Calculated properties

3C-silicon carbide in F$\bar{4}$3m, C-H pair ($\mathrm{C_{Si}}$–$\mathrm{H_{i}}$), 3C polytype, charge 0, spin 1/2, about C3v symmetry
functional: DD-PBE0 on HSE06 geometries
total spin-up minus spin-down population of the C atoms: 0.61 electrons
total spin-up minus spin-down population of the H atoms: 0.04 electrons
total spin-up minus spin-down population of the Si atoms: 0.35 electrons